First-principles data

[B3LYP-D4/C-PCM with no outer waters] [Fe(C7H6N2)(H2O)5]3+ cation in aqueous media, octahedral, sextet, ligand bound by 1 ring N, protonated at ring N; ligand, in any protonation state: benzimidazole: Fe–N_ring bond distance = 2.017 Å, shortest Fe–O(water) distance = 2.050 Å, Fe–H2O bond length (max) = 2.097 Å